rev-vdW-DF2 predicts that a bilayer of WSSe (Se-W-S from the bottom) on WSSe (S-W-Se from the bottom) midway between AbA BcB and AbA CaC stacking (sites lettered from the bottom, anions in capitals, in an applied vertical field D/ε0, positive upward, atoms held fixed) (remark: not checked against measurements) has an energy relative to AbA BcB stacking at 2 V/nm of 14.00 meV per unit cell.